We ran MACE-MPA-0 (machine-learned potential) on FeAu$_{8}$ (I4/mmm) and found that its G$_{Hill}$ is 22.05 GPa, its E$_{VRH}$ is 62.67 GPa, its elastic stiffness c11 is 157.7 GPa, its elastic stiffness c12 is 109.9 GPa, its elastic stiffness c13 is 125.7 GPa and its elastic stiffness c33 is 149.6 GPa. We ran PET-MAD-S 1.6 (machine-learned potential) on Ta$_{8}$W (I4/mmm) and found that its elastic stiffness c44 is 53.34 GPa, its Poisson's ratio (Voigt–Reuss–Hill average) is 0.371, its polycrystalline longitudinal sound velocity is 3.428 km/s, its transverse elastic wave velocity in the polycrystal is 1.554 km/s and its elastic-constant Debye temperature T$_{D}$ is 199.7 K. We ran r2SCAN on La2S2HF (Pmmn) and found that its V/N is 18.9 A^3/atom. When IrHgS$_{4}$ (P2/m) is calculated with r2SCAN, the V/N is 19.7 A^3/atom. We ran PBEsol+DMFT on Mn$_{2}$V$_{2}$Se$_{3}$S$_{3}$ (Pm) and found that its largest long-lived d-shell local moment in the paramagnetic state is 4.125 μB and its maximum short-time (τ = 0) d-shell moment is 4.221 μB. When MgCdHg2Te4 (Pmm2) is calculated with PBEsol (remark: without LO-TO splitting), the top zone-centre optical mode is 248 1/cm. We ran PBEsol on Mg4Zn4S7Se (P3m1) (-1.5% biaxial strain in the (10-10) plane) and found that its E(ε) − E(0) is 3.324 meV/atom and its ⟨σ$_{∥}$⟩ (tension positive) is -1.595 GPa. When Ru4Ni5 (I4/mmm) (on the lattice of Ru4Ir5) is calculated with HSE06, the magnetic moment is 1.50 Bohr magnetons per atom. When B1 yttrium monotelluride is calculated with v2-sregTM, the DOS near E$_{F}$ (about ±0.2 eV) is 0.588 states/eV per atom and the average electron speed at the Fermi level is 7.729 10⁵ m/s. We ran HSE06 on Lu4InGaN2 (P-6m2) and found that its calculated electronic band gap is 0.00 eV. When Hg2Mg4S2Te3Se (Cm) is calculated with r2SCAN, the calculated E$_{g}$^dir is 0.699 eV. When zinc tungstate (P2/c) (biaxially strained by -2% in the (010) plane) is calculated with r2SCAN, the effective mass of electrons is 1.21 m₀. When Ti$_{4}$WMn$_{5}$ (P4/mmm) is calculated with r2SCAN (remark: doubtful), the V/N is 13.4 A^3/atom. When hexaiodobenzene (C$_{6}$I$_{6}$) is calculated with rVV10, the effective mass of electrons is 0.59 m₀. We ran GAM on PdCu$_{2}$Zn$_{2}$ (R-3m) and found that its formation energy per atom is -0.25 eV atom⁻¹. When NbSn$_{4}$S$_{8}$Se$_{2}$ (P3m1) is calculated with rev-vdW-DF2, the formation energy per atom is -0.57 eV atom⁻¹.